DFT results

r²SCAN run on BaZrO3 [I4/mcm], +2.25% shear strain between [100] and [001] finished: strong-absorption onset (α = 10 μm⁻¹) = 4.584 eV, reflectivity at 589 nm = 13.64 %, index of refraction n for 589 nm light = 2.171, extinction coefficient k at 589 nm = 0.000, index of refraction n for 193 nm light = 2.638, extinction coefficient k at 193 nm = 0.989